Within HSE06+D3(BJ), SbBr3 [No. 2] (remark: without LO-TO splitting) is found to have a highest zone-center phonon of 234 cm⁻¹.
ordered Ge0.7Si0.3 [No. 160] (+1.6% (11-20) biaxial strain) was studied in r2SCAN+SOC, where its computed band gap equals 0.4 eV.